DFT results

[DFT-LDA] zirconium copper arsenide Zr4CuAs (P4/mcc, tetragonal), (101) slab, d_slab = 8.3 Å: density of states within about 0.2 eV of the Fermi level = 1.110 states/eV per atom